First-principles data

Calculations on the (11-20) face of rhombohedral GeSi3C (R-3m) (t_film = 5.4 Å) with DFT-HSE06 yield a WF of 4.8 eV. With DFT-PBEsol, we obtain for the (110) face of tetragonal CuMoTiHf (P4mm) (t_film = 4.6 Å) a WF of 4.2 eV. With DFT-r2SCAN, we obtain for a (100) surface slab of Sn2InPdBa (thickness ≈ 10 Å, indices referred to the ordered cell, Ga substituted for the outermost In) a WF of 3.6 eV. Calculations on the (010) face of orthorhombic ordered NbAs0.5P0.5 (Imm2) (t_film = 15.3 Å) with rMS-RPBEl yield a WF of 4.4 eV. With HISS+SOC, we obtain for a sheet of NbSiSe (P4/nmm) (3 layers) (remark: doubtful) a WF of 4.7 eV. With DFT-HSE06, we obtain for the (110) face of cubic ZnRhIrSi (F-43m) (t_film = 8.4 Å) a WF of 5.0 eV. Calculations on the (110) face of tetragonal AgMg3Ba4 (P4/mmm) (t_film = 14.8 Å) with DFT (LDA) yield a WF of 1.5 eV. With optB88-vdW, we obtain for a (11-20) film of Cs3Rb3Bi2 (about 10 Å thick, with Na for the outermost Cs) (remark: doubtful) a WF of 2.3 eV. With DFT-r2SCAN, we obtain for the (110) surface of Co3CuAl4 (P2/m) (11.5 Å film) a WF of 4.6 eV. Calculations on the (10-10) face of rhombohedral Al2Co3Mo3 (R32) (t_film = 6.0 Å) with DFT-r2SCAN yield a WF of 4.5 eV. With DFT-r2SCAN, we obtain for the (110) surface of WMoPt4 (P4/mmm) (3.9 Å film) a WF of 5.1 eV. With r2SCAN-L, we obtain for an ultrathin sheet of monoclinic WNb2S6 (C2/m) (2-layer) a WF of 5.6 eV.